Calculated properties

At the PBE level, DyRu₂B₂ (Fddd, #70) (remark: 4f moments left out) shows a magnetization M of 0.00 Bohr magnetons per atom.
According to r²SCAN, ThNi₂Sn₂ (P4/nmm, #129) has a magnetization M of 0.00 Bohr magnetons per atom.
At the r²SCAN+rVV10 level, Tl₃OI (Pm-3m, #221) shows a magnetization M of 0.00 Bohr magnetons per atom.
According to PBE, Ca2FeTiO6 (P21/c) has a magnetization M of 0.20 Bohr magnetons per atom.
According to r²SCAN+U, Mn₂TaMoO₆ (P2₁/c, #14) has a magnetization M of 0.70 Bohr magnetons per atom.
At the r²SCAN level, Nb₅GaSb₂ (I4/mcm, #140) shows a magnetization M of 0.00 Bohr magnetons per atom.
At the LAK level, LiCaP (P-62m, #189) shows a magnetization M of 0.00 Bohr magnetons per atom.
At the r²SCAN+U level, MnHfF₆ (Fm-3m, #225) shows a magnetization M of 0.00 Bohr magnetons per atom.
At the r²SCAN level, KTl (P63/mmc) shows a magnetization M of 0.00 Bohr magnetons per atom.
According to r²SCAN, LuBiO₃ (P3m1, #156) has a magnetization M of 0.00 Bohr magnetons per atom.
At the r²SCAN+rVV10 level, SnSi₃S₈ (P1, #1) shows a magnetization M of 0.00 Bohr magnetons per atom.
According to PBE, Tb₄N₂Se₃ (C2/m, #12) (remark: 4f moments left out) has a magnetization M of 0.00 Bohr magnetons per atom.